{"compound": "tetragonal Sr₂Al₂HfO₇", "space_group": "P-42₁m, no. 113", "method": "r2SCAN", "volume per atom [Å3/atom]": 15}
{"compound": "Sr5Ti5O13", "space_group": "P-1", "method": "r²SCAN+U", "volume per atom [Å3/atom]": 13}
{"compound": "orthorhombic MgNiFeSnSe₄", "space_group": "Pmmm, no. 47", "method": "r²SCAN+rVV10", "volume per atom [Å3/atom]": 22}
{"compound": "orthorhombic Ba₂Sc₂Te₅", "space_group": "Cmcm, no. 63", "method": "r2SCAN", "volume per atom [Å3/atom]": 35}
{"compound": "monoclinic ScMo₂N₃", "space_group": "C2/c, no. 15", "method": "r2SCAN", "volume per atom [Å3/atom]": 10}
{"compound": "Be3WO6", "space_group": "R3", "method": "r2SCAN", "volume per atom [Å3/atom]": 9}
{"compound": "orthorhombic TaZn", "space_group": "Pmna, no. 53", "method": "r2SCAN", "volume per atom [Å3/atom]": 16}
{"compound": "YFeO2(AsO4)", "space_group": "P21/m", "method": "r²SCAN+U+rVV10", "volume per atom [Å3/atom]": 12}